ordered InSe0.5S0.5 (P-3m1), free-standing 2D crystal, number of layers: 1 by PBE+D3(BJ) (remark: doubtful) => E_vac − E_VBM 6.30 eV
Ca2P (R-3m), (10-11) slab, t_film = 14.2 Å by DFT-LDA (remark: doubtful: it includes the strain energy of another functional's geometry) => E_surf 0.61 J m-2
ThCr2Si2-type BaRh2As2 (I4/mmm), (101) surface, 3.8 Å film by DFT (PBEsol) => E_surf 1.10 J m-2
PtPdGeSi (Pmn2_1) by PET-MAD-S 1.6 (machine-learned potential) => enthalpy of formation -0.53 eV atom⁻¹